Calculations on a slab model of the monoclinic ZrO₂ (-111) surface (P21/c, free-standing, 6 cation layers) (Sr-doped at the slab center, 1 Sr on Zr sites and 1 oxygen vacancy per 44 Å², unpassivated) with r²SCAN+rVV10 (remark: not checked against measurements) yield an average change in bond vectors upon doping, cation layer 1 counted inward from the surface, mean over both sides of 0.07 Å, an average change in bond vectors upon doping, cation layer 2 counted inward from the surface, mean over both sides of 0.10 Å and an average change in bond vectors upon doping, cation layer 3 counted inward from the surface, mean over both sides of 0.35 Å.